Task: estimate the PBEsol result for YZn2AlGa (P2221).
Answer: formation energy -0.4 eV per atom

Task: estimate the PBEsol result for BaCa5Ir2O12 (P1).
Answer: formation energy -2.2 eV per atom

Q: What does WC give for As1 Fe1 Ti1 (P-62m) (remark: doubtful: it includes the strain energy of another functional's geometry)?
A: The formation energy is -0.7 eV per atom.

Q: What does rVV10 give for As1 Sc4 Se4 (C2/m) (remark: doubtful: it includes the strain energy of another functional's geometry)?
A: The formation energy is -1.6 eV per atom.